Computed values

monoclinic HfO2 (P21/c), niobium–silicon defect pair (NbHf–SiHf), charge -1, spin 1, about C1 symmetry, nucleus: Nb with 7 O at 2.10 to 2.31 Å, part of the defect and with the most spin by r2SCAN on HSE06 geometries -> spin density integrated over the atom's Voronoi cell 1.416 electrons